First-principles data

Formula  Case  Method  Remark  Result
clean Ru(0001)  reaction Ru(tmm)(CO)3 → Ru(tmm)(CO)2* + CO* (Ru(tmm)(CO)3 = tricarbonyl(trimethylenemethane)ruthenium) at a full inhibitor layer of pentanenitrile (bound by BuCN → C5H8N* + ½ H2; 2.5 per nm²), less one molecule per cell,, surface cell area 1.57 nm²  r2SCAN+rVV10  not checked against measurements; the inhibitors move aside, over an unknown barrier  reaction energy (from the separated reactants to the adsorbed products) -3.37 eV
elementary step CCHCHCHCHCC* + O* → CCCHCHCHCC* + OH* on Mo(110)  -  RPBE//rev-vdW-DF2  not checked against measurements  reaction energy (each species adsorbed separately) 0.94 eV